r2SCAN predicts that MgSnAs2 (Ima2) (on the lattice of MgSnSb2) has a density of states within about 0.2 eV of the Fermi level of 0.443 states/eV per atom.
LDA gives a sheet of Re2S2SeTe a density of states within about 0.2 eV of the Fermi level of 0.254 states/eV per atom.
LDA (VWN) predicts that a 2D slab of Mo2TiS3Se3 has a density of states within about 0.2 eV of the Fermi level of 0.437 states/eV per atom.
PBEsol predicts that FePtNi (P3m1) has a density of states within about 0.2 eV of the Fermi level of 0.871 states/eV per atom, a mean Fermi velocity of 3.983 10⁵ m/s, a spin polarisation near the Fermi level of -57.91 %, a largest spin moment on one atom of 2.769 μB, a Drude plasma energy (mean over directions) of 6.538 eV and a Drude plasma energy (in the basal plane) of 7.126 eV.
r2SCAN gives rock-salt ScBi (Fm-3m) a density of states within about 0.2 eV of the Fermi level of 0.154 states/eV per atom and a mean Fermi velocity of 6.259 10⁵ m/s.
LDA predicts that NbMo3C2N2 (P3m1) has a density of states within about 0.2 eV of the Fermi level of 0.339 states/eV per atom.
PBE predicts that CoPdSn4 (P4/mmm) has a density of states within about 0.2 eV of the Fermi level of 0.427 states/eV per atom.
RPBE predicts that TiVC2 (P4/mmm) has a density of states within about 0.2 eV of the Fermi level of 0.450 states/eV per atom and a mean Fermi velocity of 4.134 10⁵ m/s.